DFT results

| compound | symmetry | functional | E$_{f}$ [eV atom⁻¹] |
|---|---|---|---|
| K$_{2}$CsOI | P4/mmm, tetragonal | LDA | -1.6 |